Computed values

## TiSi, (010) film, about 12 Å thick
SCAN results
work function: 3.6 eV

## (1 1 0)-oriented B2 PdMn surface (space group Pm-3m, cubic), t_film = 17.4 Å
DFT-PBEsol results
remark: not the ground state
calculated electronic band gap: 0.0 eV
observed: bulk PdMn (P4/mmm): band gap = 0 eV (metallic, no gap)

## (10-10)-oriented cinnabar CdTe surface (space group P3121, trigonal), t_film = 17.0 Å
HSE06@PBE results
calculated min. direct gap: 1.278 eV
observed: bulk CdTe (F-43m): band gap = 1.5 eV (bulk)

## tetragonal Al4GaAs5 (space group I-4, tetragonal)
PBE+D3(BJ) results
remark: doubtful
electron effective mass m*: 0.34 m0